Simulation summary

At the PBE0-D3(BJ)//ωB97X-D3(BJ) level, the gas-phase ion-pair formation e⁻ + PhCF3 → C7H4F3⁺ (SMILES FC(F)(F)c1[c]cccc1) + H⁻ + e⁻ (parent molecule: trifluoromethylbenzene) (remark: not checked against measurements) shows a thermochemical threshold energy at 0 K of 12.90 eV.
According to r2SCAN-D4//ωB97X-D3(BJ), Cl⁻ formation from gaseous SeHCl by electron-induced ion-pair dissociation, leaving SeH⁺ (remark: not checked against measurements) has a thermochemical threshold energy at 0 K of 8.78 eV.
At the ωB97M-V//ωB97X-D3(BJ) level, the gas-phase ion-pair formation e⁻ + SiH3(NiPr2) → SiH3⁻ + NiPr2⁺ (rearranged) + e⁻ (remark: not checked against measurements) shows a thermochemical threshold energy at 0 K of 7.44 eV.
According to PBE0-D3(BJ)//ωB97X-D3(BJ), the gas-phase dissociative electron attachment e⁻ + GeHMe2Cl → GeHMeCl + CH3⁻ (remark: not checked against measurements) has a thermochemical threshold energy at 0 K of 3.38 eV.
At the PBE0-D3(BJ)//ωB97X-D3(BJ) level, dissociative electron attachment to gas-phase TiF2(NH3) yielding F⁻ and TiF(NH3) (remark: not checked against measurements; a ground state's spin is unsure) shows a thermochemical threshold energy at 0 K of 3.29 eV.
According to PBE0-D3(BJ)//ωB97X-D3(BJ), electron-impact cracking of FeO(OH) gas to FeO⁺ + OH + 2e⁻ (remark: not checked against measurements; a ground state's spin is unsure) has a thermochemical threshold energy at 0 K of 12.38 eV.
At the PBE0-D3(BJ)//ωB97X-D3(BJ) level, the gas-phase dissociative electron attachment e⁻ + TaCl3(OEt) → TaCl2(OEt) + Cl⁻ (remark: not checked against measurements) shows a thermochemical threshold energy at 0 K of 0.84 eV.
At the PBE0-D3(BJ)//ωB97X-D3(BJ) level, the gas-phase dissociative electron attachment e⁻ + CH2(SiMe3)2 → (CH3)2SiCH2Si(CH3)3⁻ + CH3 (parent molecule: bis(trimethylsilyl)methane) (remark: not checked against measurements) shows a thermochemical threshold energy at 0 K of 2.89 eV.
At the PBE0-D3(BJ)//ωB97X-D3(BJ) level, I⁻ formation from gaseous RhOI by electron-induced ion-pair dissociation, leaving RhO⁺ (remark: not checked against measurements) shows a thermochemical threshold energy at 0 K of 8.10 eV.
According to r2SCAN-D4//ωB97X-D3(BJ), the neutral H loss channel in DEA to gaseous InH(OH2) leaving In(OH2)⁻ as a loosely bound complex (remark: not checked against measurements) has a thermochemical threshold energy at 0 K of 1.93 eV.
According to B2GP-PLYP-D3(BJ)//ωB97X-D3(BJ), the gas-phase ion-pair formation e⁻ + Ru(EtCp)Me(CO) → Ru(EtCp)(CO)⁺ + CH3⁻ + e⁻ (remark: not checked against measurements) has a thermochemical threshold energy at 0 K of 8.83 eV.
According to PBE0-D3(BJ)//ωB97X-D3(BJ), the gas-phase dissociative ionization e⁻ + AlMe2(iPr) → AlMe(iPr) + CH3⁺ + 2 e⁻ (remark: not checked against measurements) has a thermochemical threshold energy at 0 K of 13.35 eV.
At the ωB97M-V//ωB97X-D3(BJ) level, the gas-phase dissociative electron attachment e⁻ + SiBr2I2 → SiBr2I + I⁻ (remark: not checked against measurements) shows a thermochemical threshold energy at 0 K of -0.04 eV.
According to ωB97M-V//ωB97X-D3(BJ), the gas-phase ion-pair formation e⁻ + EtCpH → C6H7⁺ (SMILES [CH2]C1=CC=CC1) + CH3⁻ + e⁻ (parent molecule: 1-ethylcyclopentadiene) (remark: not checked against measurements) has a thermochemical threshold energy at 0 K of 9.81 eV.
According to B2GP-PLYP-D3(BJ)//ωB97X-D3(BJ), the gas-phase ionizing electron–HfCl3(NSi2H6) collision yielding Cl + HfCl2(NSi2H6)⁺ + 2e with the ion in a rearranged structure (remark: not checked against measurements) has a thermochemical threshold energy at 0 K of 11.54 eV.
At the ωB97M-V//ωB97X-D3(BJ) level, the gas-phase ion-pair formation e⁻ + Ru(CNMe) → Ru⁺ + CNMe⁻ (as loosely held pieces) + e⁻ (CNMe: methyl isocyanide) (remark: not checked against measurements; an atom's spin-orbit lowering may be too small) shows a thermochemical threshold energy at 0 K of 8.85 eV.
According to ωB97M-V//ωB97X-D3(BJ), the gas-phase dissociative ionization e⁻ + GeMe2(OMe)2 → GeMe2(OMe)⁺ + OCH3 + 2 e⁻ (remark: not checked against measurements) has a thermochemical threshold energy at 0 K of 10.29 eV.
According to B2GP-PLYP-D3(BJ)//ωB97X-D3(BJ), dissociative electron attachment to gas-phase TiOBr2 yielding Br⁻ and TiOBr (remark: not checked against measurements) has a thermochemical threshold energy at 0 K of 0.85 eV.
According to CCSD(T)//ωB97X-D3(BJ), the gas-phase dissociative ionization e⁻ + Zr(OMe)3 → Zr(OMe)2⁺ + OCH3 + 2 e⁻ (remark: not checked against measurements) has a thermochemical threshold energy at 0 K of 11.04 eV.
According to r2SCAN-D4//ωB97X-D3(BJ), the gas-phase dissociative electron attachment e⁻ + AsF2Cl → AsF2⁻ + Cl (remark: not checked against measurements) has a thermochemical threshold energy at 0 K of 2.50 eV.
According to r2SCAN-D4//ωB97X-D3(BJ), the gas-phase dissociative ionization e⁻ + Hf(NMe2)3(OH) → Hf(NMe2)3⁺ + OH + 2 e⁻ (remark: not checked against measurements) has a thermochemical threshold energy at 0 K of 10.88 eV.
At the r2SCAN-D4//ωB97X-D3(BJ) level, the gas-phase ion-pair formation e⁻ + SnH(OMe)2 → Sn(OMe)2⁺ (rearranged) + H⁻ + e⁻ (remark: not checked against measurements) shows a thermochemical threshold energy at 0 K of 8.61 eV.
At the ωB97M-V//ωB97X-D3(BJ) level, the gas-phase dissociative ionization e⁻ + TaO(NH2)2 → TaO(NH2)⁺ + NH2 + 2 e⁻ (remark: not checked against measurements) shows a thermochemical threshold energy at 0 K of 11.89 eV.
At the PBE0-D3(BJ)//ωB97X-D3(BJ) level, the gas-phase dissociative ionization e⁻ + guan → (CH3)2CHNC(N(CH3)2)NC(CH3)2 + H⁺ + 2 e⁻ (parent molecule: the neutral radical of the N,N'-diisopropyl-2-dimethylamidoguanidinato ligand) (remark: not checked against measurements) shows a thermochemical threshold energy at 0 K of 14.79 eV.